Formula, Space group, Case, Method, Remark, Result
amorphous HfF₄, -, "ligand transfer F* + SiCl2(CH3)2 → Cl* + SiFCl(CH3)2, which hands Cl to a top Hf atom (originally bonded to 6 F), 1.39 nm² cell", transition-state theory on HSE06-D3(BJ)//r2SCAN+rVV10, r2SCAN+rVV10 missed its lab check on barriers; one site of one small amorphous model, "log10(rate/s⁻¹) per free site, from the gas at 1 Torr and 150 °C 0.3; log10(rate/s⁻¹) per free site, from the gas at 1 Torr and 250 °C 0.2; log10(rate/s⁻¹) per free site, from the gas at 1 Torr and 350 °C 0.2; base-10 logarithm of the forward rate constant in s⁻¹ at 150 °C, with the adsorbed state as the initial state 4.2; base-10 logarithm of the forward rate constant in s⁻¹ at 250 °C, with the adsorbed state as the initial state 5.8; base-10 logarithm of the forward rate constant in s⁻¹ at 350 °C, with the adsorbed state as the initial state 6.8"
CH₃C(O)CHC(O)CH₂O/Cu(111), -, -, rev-vdW-DF2, -, Bader charge on the adsorbate (net) -1.30 e; change in work function due to adsorption of one adsorbate per 0.9 nm² -0.90 eV; highest-frequency harmonic mode of the adsorbate 3093 1/cm
AlCu, "C2/m, No. 12", "Ti_Al defect, the 2d Al site, cell with β = 125°", RPBE + defect scattering theory, not checked against measurements, direction-averaged residual resistivity per atomic percent in the dilute limit 25.6 μΩ cm per at.%
an interstitial O2 molecule in amorphous In-Ga oxide (In:Ga = 1:2), -, "at a site beside a void where it rests at charge 0 as a triplet O2 molecule, with O bonded to no metal, and O bonded to no metal", HSE06 hybrid DFT, "a learned potential made the glass; not checked against measurements, and a related check on crystals missed; one site in one model", acceptor level (1-/0) below Ec 1.14 eV
amorphous HfO₂ layer between (001)-oriented TiN electrodes with an additional 5.2 oxygen atoms per square nanometre, -, added Si atom (bonded to 5 O at 1.66 to 1.80 Å; 3.1 Å into the amorphous HfO2 from the electrode's outer plane) at Si on Hf's site (3.1 Å into the amorphous HfO2 from the electrode's outer plane) in a stack, r2SCAN ΔSCF, "atoms' shifts narrowly missed their lab check; one small model of the interface; the stack has a lower, rebuilt form; the oxide's binding energies are probably too high", "Si 2p XPS peak position in binding energy (EF = 0, calibrated to one measured peak) 102.74 eV"
amorphous Al2O3 with 7.2 OH per nm², -, "C atom (bonded to 2 H and 2 C; one of 2 alike) of intact adsorbed BuNH2, coverage 0.90 per nm²", r2SCAN on r2SCAN+rVV10 geometries, "one small patch, and a learned potential made the glass; the surface is metastable, as it has a lower form", "ground-state Bader charge of C 0.02 e; QTAIM charge of C in the presence of the core hole, including the hole's charge -1.07 e; adsorbate Bader electron gain in the core-hole state (overstates charge transfer) 0.07; full span of initial-state C 1s XPS shifts within the set of like atoms (highest − lowest) 0.22 eV"
amorphous InGaZnO_x (In/Ga/Zn molar ratio 1/3/6), -, "O atom (bonded to 1 Ga and 3 Zn; 3.54 Å from the defect) at an O vacancy holding one H (charge -1; as H on metal; the missing O was bonded to 1 In and 2 Zn; nearest metals Zn at 1.8 Å, In at 2.1 Å, Zn at 2.8 Å, Zn at 2.8 Å and Zn at 3.0 Å)", r2SCAN meta-GGA, "such values missed their lab check; a learned potential made the glass; it may ionize in a larger cell; metals trap two of the electrons, and in HSE06 such forms are almost never as stable as charge +1", oxygen-17 quadrupolar coupling C_Q 2.47 MHz; quadrupolar asymmetry 0.79
CH₃(ads) on C-precovered Mo(321) with an C areal density of 5.4 × 10^14 cm⁻², -, 1.11 nm² cell, RPBE//rev-vdW-DF2, the same calculation in rev-vdW-DF2 missed its lab check on clean surfaces; the surface itself rearranges; the layer rearranges into a lower form than its reference, E_ads (negative if bound) -2.61 eV; change in E_ads with respect to the pristine surface (positive = less strongly bound) -0.27 eV